DFT results

slab model of the orthorhombic Pca21 Hf₀.₅Zr₀.₅O₂ (101) surface (free-standing, 8 cation layers), 2 × (F⁻ adsorbate on the positive side, substitutional F at an O site on the negative side) per 37 Å² cell, Hf and Zr occupying alternate planes, polar along c
functional: r2SCAN+rVV10
remark: not checked against measurements; it may have no barrier to the lower form; only metastable
mean nearest-neighbor cation–anion distance in cation layer 7 from the polarization's positive face: 2.139 Å
mean nearest-neighbor cation–anion distance in cation layer 8 from the polarization's positive face: 2.051 Å